- La3In2Ga in P-3m1, #164, (10-10) facet, 4.7 Å film: r²SCAN+SOC work function Φ 2.99 eV